DFT results

rev-vdW-DF2 gives the reaction Ni(Cp)* → Ni(cyclo[CCHCHCHCH])* + H* on Al/Ni-terminated NiAl(110) precovered with 1.8 Ni(Cp) per nm² (1.64 nm² cell) (remark: this method puts whole depositions too far uphill) an energy change of the surface reaction, each species adsorbed on its own of 0.85 eV.
RPBE//rev-vdW-DF2 predicts that the reaction Ni(iPr-dad)2* + O* → Ni(CH3CH(CH3)NCHCHNC(CH3)CH3)(iPr-dad)* + OH* on Ni(111) (iPr-dad: 1,4-diisopropyl-1,4-diazabutadiene) (remark: this method puts whole depositions too far uphill) has an energy change of the surface reaction, each species adsorbed on its own of -0.62 eV.
RPBE//rev-vdW-DF2 gives splitting of chemisorbed SiCl₂F into adsorbed SiCl₂ and a fluorine adatom on Si-terminated NbSi₂(101̄2) (remark: not checked against measurements) an energy change of the surface reaction, each species adsorbed on its own of 0.07 eV.
RPBE//rev-vdW-DF2 gives HCl(ads) → Cl(ads) + H(ads) on Mo(321) with 9.0 Cl atoms per nm² preadsorbed (1.11 nm² cell) (remark: not checked against measurements; the layer rearranges into a higher form than its reference, and a lower one may exist) an energy change of the surface reaction, each species adsorbed on its own of -0.62 eV.
rev-vdW-DF2//r²SCAN+rVV10 gives the reaction [C2H3N3]* + Ru(tmm)(CO)3 → [C2H3N3]Ru(tmm)(CO)2* + CO (Ru(tmm)(CO)3 = tricarbonyl(trimethylenemethane)ruthenium) at a full inhibitor layer of 1,2,4-triazole (bound by triazole → C2H3N3*; 3.8 per nm²), less one molecule per cell, on pristine Ru(0001) (1.57 nm² cell) (remark: not checked against measurements) a ΔE_rxn (separated reactants → adsorbed products) of -2.85 eV.
r²SCAN+rVV10 gives the reaction Ru(tmm)(CO)3 → Ru(tmm)(CO)2* + CO* (Ru(tmm)(CO)3 = tricarbonyl(trimethylenemethane)ruthenium) at a full inhibitor layer of ethanol (bound by EtOH → C2H5O* + ½ H2; 5.4 per nm²) on pristine Co(0001) (1.47 nm² cell) (remark: not checked against measurements; a spectator ligand has slipped on or left its metal; the inhibitors move aside, over an unknown barrier) a ΔE_rxn (separated reactants → adsorbed products) of -0.19 eV.
rev-vdW-DF2 gives H₂O_ad → OH_ad + H_ad on the (010) facet of ScSi terminated by both Sc and Si (axis lengths c < a < b) (remark: not checked against measurements) an energy change of the surface reaction, each species adsorbed on its own of -1.34 eV.
RPBE//rev-vdW-DF2 gives the reaction SiH2Cl2* → SiHCl2* + H* on Si-terminated CoSi2(111) precovered with 6.3 CH2CHCH2 per nm² (1.12 nm² cell) (remark: not checked against measurements; the surface itself rearranges; an adsorbed state may be short-lived; the search may have missed a lower arrangement of the layer) an energy change of the surface reaction, each species adsorbed on its own of 1.55 eV.
ωB97M-V//r²SCAN+rVV10 predicts that the reaction Ga(CH3)2* + H* → GaCH3* + CH4(g) (elimination from an adsorbed fragment; the group's CH3 leaves with the other site's H) at two bonded surface atoms (Ga-H and N-Ga(CH3)2) on otherwise uncovered (101̄0) surface of GaN (1.32 nm² cell) (remark: not checked against measurements) has a net reaction energy to the desorbed, separated products of 1.00 eV, an E_rxn, adsorbed final state, no desorption of 0.69 eV and an E_des of the gaseous product of 0.31 eV.
optB88-vdW//rev-vdW-DF2 predicts that the reaction CH2CCH* → CH2* + CHC* on Si-terminated MnP-type RhSi(011) (axes b < a < c) (remark: not checked against measurements) has an energy change of the surface reaction, each species adsorbed on its own of 0.67 eV.
HSE06-D3(BJ)//r²SCAN+rVV10 predicts that the reaction O-H* + HfCp2Me2 → O-Hf(C5H5)Me2* + CpH (HfCp2Me2 = bis(cyclopentadienyl)dimethylhafnium) on amorphous TiO₂ surface with an OH density of 4.1 nm⁻² (1.46 nm² cell) (remark: not checked against measurements; one patch of a glass that a learned potential made) has a ΔE_rxn (separated reactants → adsorbed products) of -1.63 eV, a reaction energy from the separated reactants to the separated products of -0.84 eV, an annealed-surface reaction energy, separated reactants to separated products of -0.95 eV and a product desorption energy of 0.79 eV.
rev-vdW-DF2 predicts that the splitting of surface-bound NH₃ into surface-bound NH₂ and H on the iridium (111) surface already carrying 1.9 ethylcyclopentadienyl ligands per square nanometer (1.61 nm² cell) (remark: not checked against measurements) has an energy change of the surface reaction, each species adsorbed on its own of 0.38 eV.